1. Zr<sub>4</sub>Sc<sub>2</sub>GaTe<sub>2</sub> (Amm2, No. 38): PW91 (remark: doubtful: it includes the strain energy of another functional's geometry) E<sub>mix</sub> (ref. Sc<sub>6</sub>GaTe<sub>2</sub> and Zr<sub>6</sub>GaTe<sub>2</sub>, both P-62m) -18.87 meV/atom